thermal ALD of MoSi2 on Si-terminated hexagonal MoSi2(10-11) from MoH2Cp2, then Si2Cl6, then H2 (doses: 10 Pa for 2 s then 100 Pa for 10 s then 100 Pa for 10 s, with 5 s purges) was studied in a mean-field microkinetic model on optB88-vdW//rev-vdW-DF2 (worse than guessing on published processes) (remark: this model missed its lab check; growth from the precursor alone may be false; the model has no sink for the precursor's carbon, so any that stays limits growth; no growth of MoSi2; that may be false, as this functional puts deposition too far uphill), where its net Mo growth per cycle (100 °C) equals 0.00 atoms/nm² and its net Si growth per cycle (100 °C) equals 0.00 atoms/nm².
thermal ALD of Mo on Mo(111) from Mo(C6H6)2, then O3, then H2 (doses: 10 Pa for 2 s then 100 Pa for 10 s then 100 Pa for 10 s, with 5 s purges) was studied in a mean-field microkinetic model on r²SCAN+rVV10//rev-vdW-DF2 (worse than guessing on published processes) (remark: this model missed its lab check; the model has no sink for the precursor's carbon, so any that stays limits growth; saturation is unsure, as dense layers rebuild the surface; self-limited growth, with solid MoO2 favoured), where its net Mo growth per cycle (300 °C) equals 1.5 atoms/nm².